First-principles data

* ordered Sn₀.₅Si₀.₅O₂ (P321), on the lattice of GeSiO4: r²SCAN hole effective mass (harmonic mean over directions) 1.118 mₑ